DFT results

Sn_{Si}–Te_{Si} in elemental silicon-I (charge +1, spin 1/2, about C3v symmetry, nucleus: Si with 3 Si at 2.33 to 2.34 Å and 1 Te at 2.63 Å, with the most spin, mean of 3 alike) was studied in HSE06 hybrid DFT (remark: probably depends on the cell's size; the isotropic part lacks core polarization), where its ²⁹Si principal hyperfine coupling constant (smallest in magnitude) equals -2.07 MHz, its ²⁹Si A-tensor principal component of second-largest magnitude equals -2.20 MHz and its ²⁹Si HF tensor principal value A_ii (largest in magnitude) equals -32.9 MHz. Sc_{Si}–Cᵢ in 4H-carborundum in P6₃mc (4H polytype, charge 0, spin 1/2, on the quasi-cubic site of Si, about Cs symmetry, nucleus: Si with 4 C at 1.75 to 1.86 Å, 2.82 Å from the atom with the most spin) was studied in HSE06 hybrid DFT (remark: the isotropic part lacks core polarization), where its ²⁹Si principal hyperfine coupling constant (smallest in magnitude) equals -70.5 MHz, its ²⁹Si A-tensor principal component of second-largest magnitude equals -71.3 MHz and its ²⁹Si HF tensor principal value A_ii (largest in magnitude) equals -109 MHz.